Simulation summary

Within DFT (r2SCAN), a sheet of W2SnS4Se2 is found to have a cell length a of 3.343 Å, a b lattice parameter of 17.94 Å, a ⟨dNN⟩ of 2.465 Å, a thickness between the outermost atoms of 3.444 Å and a mean nearest-neighbour (NN) distance of sulfur for a coordination number of 3 of 2.501 Å.